Calculated properties

When MgZnS₂ (P3m1) (biaxially strained by +1.2% in the (0001) plane) is calculated with HSE06, the theoretical E_gap is 3.6 eV.
We ran HSE12s on SrPtSn2Si (I4mm) (remark: without LO-TO splitting) and found that its highest-frequency Γ mode without LO–TO splitting is 356 cm^-1.
When BaCdIn₃ (I-4m2) (uniaxial strain ∥ [100]: -1%) is calculated with PBEsol (remark: without LO-TO splitting), the highest-frequency Γ mode without LO–TO splitting is 164 cm^-1.
We ran r2SCANh on ZnN₂F₂ (C2/m) and found that its theoretical lowest direct bandgap is 6.631 eV.
We ran SCAN+rVV10 on TiPdSn (P6₃/mmc) and found that its formation energy from the elements is -0.6 eV atom⁻¹.
We ran PET-OMAD-S (machine-learned potential) on BaSi₂ (P4₃32) and found that its G_Hill is 33.25 GPa, its Hill Young's modulus EH is 81.97 GPa, its single-crystal elastic constant C11 is 86.70 GPa, its single-crystal elastic constant C12 is 33.36 GPa, its single-crystal elastic constant C44 is 38.52 GPa and its Hill-averaged Poisson ratio is 0.233.
We ran LDA on GaAl3As2Bi2 (P3m1) and found that its DOS near EF (about ±0.2 eV) is 0.062 states/eV per atom.
We ran BEEF-vdW on SnSi₅ (I-4m2) (at 3 GPa) and found that its V/N is 22 A^3/atom.